{"formula": "a shorted capacitor of wurtzite Al0.67Sc0.33N (0001) between RuO2-ended SrRuO3(001) electrodes", "case": "8 cation planes thick, ordered alloy with zigzag chains of the rarer cation, cubic perovskite SrRuO3 strained to fit the film, single domain, planes counted from the interface that the polarization points away from", "xc": "r2SCAN+rVV10", "remark": "not checked against measurements; the electrode is strained by up to 6.2%; an electrode reconstructed; an interface reacted", "layer-projected DOS at the Fermi energy, cation layer 7 [per eV per cation]": 0.0024, "layer-projected DOS at the Fermi energy, cation layer 8 [per eV per cation]": 0.016}
{"formula": "BaTiO3(001) thin-film capacitor (polar tetragonal P4mm phase) with Co-terminated CoAl(001) electrodes at zero bias (short circuit)", "case": "16 cation planes thick, ending in TiO2 below and BaO above, CsCl-type CoAl strained to fit the film, abrupt single-domain model, polarized toward the top interface, planes counted from the interface that the polarization points away from", "xc": "r2SCAN+rVV10", "remark": "not checked against measurements", "layer-projected DOS at the Fermi energy, cation layer 7 [per eV per cation]": 0.00042, "layer-projected DOS at the Fermi energy, cation layer 8 [per eV per cation]": 1.4e-05, "layer-projected DOS at the Fermi energy, cation layer 9 [per eV per cation]": 0.0015, "layer-projected DOS at the Fermi energy, cation layer 10 [per eV per cation]": 7.1e-05, "layer-projected DOS at the Fermi energy, cation layer 11 [per eV per cation]": 0.0094, "layer-projected DOS at the Fermi energy, cation layer 12 [per eV per cation]": 0.00037}
{"formula": "MFM capacitor at 0 V (ferroelectric: Pca21 Hf0.5Zr0.5O2 (001), both electrodes: Co-terminated CoSi2 (001))", "case": "8 cation planes thick, ordered alloy, fluorite-type CoSi2 strained to fit the film, abrupt single-domain model, polarization counted from cubic fluorite, polarized from bottom to top, with one O moved from the film's outermost layer into the electrode at the bottom interface, one per 53 Å², neutral cell, planes counted from the interface that the polarization points away from", "xc": "r2SCAN+rVV10", "remark": "not checked against measurements; the electrode is strained by up to 5.1%", "layer-projected DOS at the Fermi energy, cation layer 7 [per eV per cation]": 0.0082, "layer-projected DOS at the Fermi energy, cation layer 8 [per eV per cation]": 0.14}
{"formula": "MFM capacitor at V = 0 (film: Pca21 Hf0.5Zr0.5O2 (001), both electrodes: W (110))", "case": "8 cation planes thick, ordered alloy, bcc W strained to fit the film, abrupt single-domain model, polarization counted from cubic fluorite, with 1/2 N added for each outermost cation at its top interface, polarized away from the top interface, planes counted from the interface that the polarization points away from", "xc": "r2SCAN+rVV10", "remark": "not checked against measurements", "layer-projected DOS at the Fermi energy, cation layer 7 [per eV per cation]": 0.0079, "layer-projected DOS at the Fermi energy, cation layer 8 [per eV per cation]": 0.20}
{"formula": "tetragonal P4mm PbTiO3(001) ferroelectric capacitor with Pd(001) electrodes under short-circuit boundary conditions", "case": "16 cation planes thick, ending in TiO2 below and PbO above, fcc Pd strained to fit the film, abrupt single-domain model, polarized toward the top interface, planes counted from the interface that the polarization points away from", "xc": "r2SCAN+rVV10", "remark": "not checked against measurements", "layer-projected DOS at the Fermi energy, cation layer 7 [per eV per cation]": 1e-06, "layer-projected DOS at the Fermi energy, cation layer 8 [per eV per cation]": 2e-07, "layer-projected DOS at the Fermi energy, cation layer 9 [per eV per cation]": 2.1e-06, "layer-projected DOS at the Fermi energy, cation layer 10 [per eV per cation]": 1.4e-06, "layer-projected DOS at the Fermi energy, cation layer 11 [per eV per cation]": 4.8e-05, "layer-projected DOS at the Fermi energy, cation layer 12 [per eV per cation]": 4.5e-05}
{"formula": "ferroelectric o-phase (Pca21) Hf0.5Zr0.5O2 (001) layer between two grounded N-terminated VN (111) contacts", "case": "8 cation planes thick, ordered alloy, rock-salt VN strained to fit the film, abrupt single-domain model, polarization counted from cubic fluorite, planes counted from the interface that the polarization points away from", "xc": "r2SCAN+rVV10", "remark": "not checked against measurements; an electrode reconstructed", "layer-projected DOS at the Fermi energy, cation layer 7 [per eV per cation]": 0.0013, "layer-projected DOS at the Fermi energy, cation layer 8 [per eV per cation]": 0.024}
{"formula": "shorted SrRuO3(001)/PbTiO3(001)/SrRuO3(001) MFM stack (tetragonal P4mm ferroelectric, SrO electrode termination)", "case": "17 cation-containing layers counted from one interface to the other in the polarization direction, TiO2 facing the electrodes, film at -2% equibiaxial strain, cubic SrRuO3 perovskite strained into registry with it, atomically abrupt, monodomain", "xc": "r2SCAN+rVV10", "remark": "not checked against measurements", "layer-projected DOS at the Fermi energy, cation layer 7 [per eV per cation]": 2.2e-07, "layer-projected DOS at the Fermi energy, cation layer 8 [per eV per cation]": 1.5e-06, "layer-projected DOS at the Fermi energy, cation layer 9 [per eV per cation]": 7.5e-07, "layer-projected DOS at the Fermi energy, cation layer 10 [per eV per cation]": 1.7e-05, "layer-projected DOS at the Fermi energy, cation layer 11 [per eV per cation]": 2e-05, "layer-projected DOS at the Fermi energy, cation layer 12 [per eV per cation]": 0.00017}
{"formula": "NiSi2/AlN/NiSi2 stack in short circuit ((0001)-oriented wurtzite film, Ni-terminated (001) electrodes)", "case": "8 cation planes thick, fluorite-type NiSi2 strained to fit the film, abrupt single-domain model, planes counted from the interface that the polarization points away from", "xc": "r2SCAN+rVV10", "remark": "not checked against measurements; an electrode reconstructed", "layer-projected DOS at the Fermi energy, cation layer 7 [per eV per cation]": 0.0027, "layer-projected DOS at the Fermi energy, cation layer 8 [per eV per cation]": 0.014}
{"formula": "a shorted capacitor of wurtzite AlN (0001) between Pt(111) electrodes", "case": "10 cation planes thick, fcc Pt strained to fit the film, abrupt single-domain model, planes counted from the interface that the polarization points away from", "xc": "r2SCAN+rVV10", "remark": "not checked against measurements; an electrode reconstructed", "layer-projected DOS at the Fermi energy, cation layer 7 [per eV per cation]": 8.8e-05, "layer-projected DOS at the Fermi energy, cation layer 8 [per eV per cation]": 0.00052, "layer-projected DOS at the Fermi energy, cation layer 9 [per eV per cation]": 0.0046, "layer-projected DOS at the Fermi energy, cation layer 10 [per eV per cation]": 0.0084}
{"formula": "Al(111)/w-AlN(0001)/Al(111) capacitor in short circuit", "case": "10-cation-layer monodomain film, abrupt interfaces, face-centered cubic aluminum strained to match, polarization pointing from the first layer to the last", "xc": "r2SCAN+rVV10", "remark": "not checked against measurements; an electrode reconstructed", "layer-projected DOS at the Fermi energy, cation layer 7 [per eV per cation]": 3.8e-05, "layer-projected DOS at the Fermi energy, cation layer 8 [per eV per cation]": 0.00033, "layer-projected DOS at the Fermi energy, cation layer 9 [per eV per cation]": 0.0042, "layer-projected DOS at the Fermi energy, cation layer 10 [per eV per cation]": 0.032}
{"formula": "short-circuited Ru/wz-GaN/Ru heterostructure with all layers (0001)-oriented", "case": "8 cation planes thick, hcp Ru strained to fit the film, abrupt single-domain model, planes counted from the interface that the polarization points away from", "xc": "r2SCAN+rVV10", "remark": "not checked against measurements", "layer-projected DOS at the Fermi energy, cation layer 7 [per eV per cation]": 0.016, "layer-projected DOS at the Fermi energy, cation layer 8 [per eV per cation]": 0.054}
{"formula": "TaN/Al0.67Sc0.33N/TaN stack in short circuit ((0001)-oriented wurtzite film, Ta-terminated (111) electrodes)", "case": "8-cation-layer monodomain film, minority cations ordered in zigzag chains, sharp interfaces, NaCl-type TaN electrodes strained to the film lattice, layer index increasing in the direction of the polarization", "xc": "r2SCAN+rVV10", "remark": "not checked against measurements; the electrode is strained by up to 5.4%", "layer-projected DOS at the Fermi energy, cation layer 7 [per eV per cation]": 0.0074, "layer-projected DOS at the Fermi energy, cation layer 8 [per eV per cation]": 0.031}
{"formula": "tetragonal P4mm KNbO3(001) ferroelectric capacitor with Al(001) electrodes under short-circuit boundary conditions", "case": "17 cation planes thick, ending in KO, fcc Al strained to fit the film, abrupt single-domain model, planes counted from the interface that the polarization points away from", "xc": "r2SCAN+rVV10", "remark": "not checked against measurements; an electrode reconstructed", "layer-projected DOS at the Fermi energy, cation layer 7 [per eV per cation]": 0.0020, "layer-projected DOS at the Fermi energy, cation layer 8 [per eV per cation]": 0.23, "layer-projected DOS at the Fermi energy, cation layer 9 [per eV per cation]": 0.0047, "layer-projected DOS at the Fermi energy, cation layer 10 [per eV per cation]": 0.49, "layer-projected DOS at the Fermi energy, cation layer 11 [per eV per cation]": 0.0086, "layer-projected DOS at the Fermi energy, cation layer 12 [per eV per cation]": 0.75}
{"formula": "W(110)/w-GaN(0001)/W(110) capacitor in short circuit", "case": "8 cation planes thick, bcc W strained to fit the film, single domain, planes counted from the interface that the polarization points away from", "xc": "r2SCAN+rVV10", "remark": "not checked against measurements; an interface reacted", "layer-projected DOS at the Fermi energy, cation layer 7 [per eV per cation]": 0.018, "layer-projected DOS at the Fermi energy, cation layer 8 [per eV per cation]": 0.066}
{"formula": "ferroelectric o-phase (Pca21) Hf0.5Zr0.5O2 (001) layer between two grounded Ti-terminated TiN (111) contacts", "case": "8 cation planes thick, ordered alloy, rock-salt TiN strained to fit the film, abrupt single-domain model, polarization counted from cubic fluorite, with 1/2 N added for each outermost cation at its top interface, polarized toward the top interface, planes counted from the interface that the polarization points away from", "xc": "r2SCAN+rVV10", "remark": "not checked against measurements", "layer-projected DOS at the Fermi energy, cation layer 7 [per eV per cation]": 0.16, "layer-projected DOS at the Fermi energy, cation layer 8 [per eV per cation]": 0.20}
{"formula": "wurtzite-type AlN(0001) layer contacted on both sides by grounded CoAl(110) electrodes", "case": "8-cation-layer film, CoAl (CsCl structure) strained to the film lattice, abrupt monodomain model, polarization pointing from the first layer to the last", "xc": "r2SCAN+rVV10", "remark": "not checked against measurements", "layer-projected DOS at the Fermi energy, cation layer 7 [per eV per cation]": 0.0041, "layer-projected DOS at the Fermi energy, cation layer 8 [per eV per cation]": 0.022}
{"formula": "Mo(110)/w-AlN(0001)/Mo(110) capacitor in short circuit", "case": "8 cation planes thick, bcc Mo strained to fit the film, abrupt single-domain model, polarized from bottom to top, with one N moved from the film's outermost layer into the electrode at the top interface, one per 42 Å², neutral cell, planes counted from the interface that the polarization points away from", "xc": "r2SCAN+rVV10", "remark": "not checked against measurements", "layer-projected DOS at the Fermi energy, cation layer 7 [per eV per cation]": 0.0060, "layer-projected DOS at the Fermi energy, cation layer 8 [per eV per cation]": 0.034}
{"formula": "tetragonal P4mm PbTiO3(001) ferroelectric capacitor with Pt(001) electrodes under short-circuit boundary conditions", "case": "17 cation planes thick, ending in TiO2, fcc Pt strained to fit the film, abrupt single-domain model, with Hf in place of all the outermost cations at its top interface, polarized toward the top interface, planes counted from the interface that the polarization points away from", "xc": "r2SCAN+rVV10", "remark": "not checked against measurements", "layer-projected DOS at the Fermi energy, cation layer 7 [per eV per cation]": 9.4e-07, "layer-projected DOS at the Fermi energy, cation layer 8 [per eV per cation]": 3.7e-07, "layer-projected DOS at the Fermi energy, cation layer 9 [per eV per cation]": 1.9e-07, "layer-projected DOS at the Fermi energy, cation layer 10 [per eV per cation]": 8.2e-07, "layer-projected DOS at the Fermi energy, cation layer 11 [per eV per cation]": 3.5e-06, "layer-projected DOS at the Fermi energy, cation layer 12 [per eV per cation]": 1.3e-05}
{"formula": "Cr(110)/w-GaN(0001)/Cr(110) capacitor in short circuit", "case": "8 cation planes thick, bcc Cr strained to fit the film, single domain, planes counted from the interface that the polarization points away from", "xc": "r2SCAN+rVV10", "remark": "not checked against measurements; an interface reacted", "layer-projected DOS at the Fermi energy, cation layer 7 [per eV per cation]": 0.016, "layer-projected DOS at the Fermi energy, cation layer 8 [per eV per cation]": 0.062}
{"formula": "short-circuited Ir/o-Hf0.5Zr0.5O2/Ir heterostructure (polar Pca2_1 phase, all layers (111)-oriented)", "case": "abrupt monodomain MFM stack, ordered alloy of 8 cation layers, fcc Ir strained to the ferroelectric's lattice, P with respect to cubic fluorite, layers numbered from tail to head of P", "xc": "r2SCAN+rVV10", "remark": "not checked against measurements", "layer-projected DOS at the Fermi energy, cation layer 7 [per eV per cation]": 0.0041, "layer-projected DOS at the Fermi energy, cation layer 8 [per eV per cation]": 0.073}
{"formula": "tetragonal P4mm PbTiO3(001) ferroelectric capacitor with Cu(001) electrodes under short-circuit boundary conditions", "case": "17 cation planes thick, ending in PbO, fcc Cu strained to fit the film, abrupt single-domain model, planes counted from the interface that the polarization points away from", "xc": "r2SCAN+rVV10", "remark": "not checked against measurements; the electrode is strained by up to 8.7%", "layer-projected DOS at the Fermi energy, cation layer 7 [per eV per cation]": 9.8e-07, "layer-projected DOS at the Fermi energy, cation layer 8 [per eV per cation]": 1.8e-06, "layer-projected DOS at the Fermi energy, cation layer 9 [per eV per cation]": 2e-07, "layer-projected DOS at the Fermi energy, cation layer 10 [per eV per cation]": 3.6e-06, "layer-projected DOS at the Fermi energy, cation layer 11 [per eV per cation]": 3.4e-06, "layer-projected DOS at the Fermi energy, cation layer 12 [per eV per cation]": 9.6e-05}
{"formula": "(001)-oriented ferroelectric BaTiO3 film (P4mm) sandwiched between short-circuited TiC(001) electrodes", "case": "17 cation planes thick, ending in BaO, rock-salt TiC strained to fit the film, abrupt single-domain model, planes counted from the interface that the polarization points away from", "xc": "r2SCAN+rVV10", "remark": "not checked against measurements; the electrode is strained by up to 8.2%", "layer-projected DOS at the Fermi energy, cation layer 7 [per eV per cation]": 0.00073, "layer-projected DOS at the Fermi energy, cation layer 8 [per eV per cation]": 0.038, "layer-projected DOS at the Fermi energy, cation layer 9 [per eV per cation]": 0.00038, "layer-projected DOS at the Fermi energy, cation layer 10 [per eV per cation]": 0.020, "layer-projected DOS at the Fermi energy, cation layer 11 [per eV per cation]": 0.00019, "layer-projected DOS at the Fermi energy, cation layer 12 [per eV per cation]": 0.0090}
{"formula": "short-circuited Ru/wz-AlN/Ru heterostructure with all layers (0001)-oriented", "case": "8 cation planes thick, hcp Ru strained to fit the film, abrupt single-domain model, planes counted from the interface that the polarization points away from", "xc": "r2SCAN+rVV10", "remark": "not checked against measurements", "layer-projected DOS at the Fermi energy, cation layer 7 [per eV per cation]": 0.0034, "layer-projected DOS at the Fermi energy, cation layer 8 [per eV per cation]": 0.010}
{"formula": "TiN/Al0.67Sc0.33N/TiN stack in short circuit ((0001)-oriented wurtzite film, Ti-terminated (111) electrodes)", "case": "8 cation planes thick, ordered alloy with zigzag chains of the rarer cation, rock-salt TiN strained to fit the film, abrupt single-domain model, with 2/3 N added for each outermost cation at its top interface, polarized toward the top interface, planes counted from the interface that the polarization points away from", "xc": "r2SCAN+rVV10", "remark": "not checked against measurements; the electrode is strained by up to 5.6%", "layer-projected DOS at the Fermi energy, cation layer 7 [per eV per cation]": 0.0047, "layer-projected DOS at the Fermi energy, cation layer 8 [per eV per cation]": 0.029}
{"formula": "Al(111)/w-Ga0.67Sc0.33N(0001)/Al(111) capacitor in short circuit", "case": "8 cation planes thick, ordered alloy with zigzag chains of the rarer cation, fcc Al strained to fit the film, single domain, planes counted from the interface that the polarization points away from", "xc": "r2SCAN+rVV10", "remark": "not checked against measurements; an electrode reconstructed; an interface reacted", "layer-projected DOS at the Fermi energy, cation layer 7 [per eV per cation]": 0.012, "layer-projected DOS at the Fermi energy, cation layer 8 [per eV per cation]": 0.083}
{"formula": "a shorted capacitor of tetragonal (P4mm) BaTiO3 (001) between Pd(001) electrodes", "case": "16 cation planes thick, ending in TiO2 below and BaO above, fcc Pd strained to fit the film, abrupt single-domain model, polarized toward the top interface, reached by spontaneous reversal from the opposite polarity, planes counted from the interface that the polarization points away from", "xc": "r2SCAN+rVV10", "remark": "not checked against measurements", "layer-projected DOS at the Fermi energy, cation layer 7 [per eV per cation]": 8.9e-06, "layer-projected DOS at the Fermi energy, cation layer 8 [per eV per cation]": 1.2e-07, "layer-projected DOS at the Fermi energy, cation layer 9 [per eV per cation]": 2.1e-06, "layer-projected DOS at the Fermi energy, cation layer 10 [per eV per cation]": 4.4e-08, "layer-projected DOS at the Fermi energy, cation layer 11 [per eV per cation]": 3.3e-05, "layer-projected DOS at the Fermi energy, cation layer 12 [per eV per cation]": 1.9e-06}
{"formula": "TaC/Al0.75Sc0.25N/TaC stack in short circuit ((0001)-oriented wurtzite film, Ta-terminated (111) electrodes)", "case": "8-cation-layer monodomain film, minority cations ordered in zigzag chains, sharp interfaces, NaCl-type TaC electrodes strained to the film lattice, layer index increasing in the direction of the polarization", "xc": "r2SCAN+rVV10", "remark": "not checked against measurements", "layer-projected DOS at the Fermi energy, cation layer 7 [per eV per cation]": 0.0052, "layer-projected DOS at the Fermi energy, cation layer 8 [per eV per cation]": 0.019}
{"formula": "tetragonal P4mm BaTiO3(001) ferroelectric capacitor with Pt(001) electrodes under short-circuit boundary conditions", "case": "13 cation planes thick, ending in TiO2, fcc Pt strained to fit the film, abrupt single-domain model, planes counted from the interface that the polarization points away from", "xc": "r2SCAN+rVV10", "remark": "not checked against measurements", "layer-projected DOS at the Fermi energy, cation layer 7 [per eV per cation]": 0.031, "layer-projected DOS at the Fermi energy, cation layer 8 [per eV per cation]": 0.00086, "layer-projected DOS at the Fermi energy, cation layer 9 [per eV per cation]": 0.11, "layer-projected DOS at the Fermi energy, cation layer 10 [per eV per cation]": 0.0021, "layer-projected DOS at the Fermi energy, cation layer 11 [per eV per cation]": 0.20, "layer-projected DOS at the Fermi energy, cation layer 12 [per eV per cation]": 0.013}
{"formula": "Ag(110)/w-AlN(0001)/Ag(110) capacitor in short circuit", "case": "8-cation-layer monodomain film, abrupt interfaces, face-centered cubic silver strained to match, polarization pointing from the first layer to the last", "xc": "r2SCAN+rVV10", "remark": "not checked against measurements; the electrode is strained by up to 7.0%; an electrode reconstructed", "layer-projected DOS at the Fermi energy, cation layer 7 [per eV per cation]": 0.0045, "layer-projected DOS at the Fermi energy, cation layer 8 [per eV per cation]": 0.020}
{"formula": "short-circuited LaNiO3(001)/wurtzite AlN(0001)/LaNiO3(001) capacitor with NiO2-terminated electrodes", "case": "8 cation planes thick, cubic perovskite LaNiO3 strained to fit the film, single domain, planes counted from the interface that the polarization points away from", "xc": "r2SCAN+rVV10", "remark": "not checked against measurements; an electrode reconstructed; an interface reacted", "layer-projected DOS at the Fermi energy, cation layer 7 [per eV per cation]": 0.0013, "layer-projected DOS at the Fermi energy, cation layer 8 [per eV per cation]": 0.0021}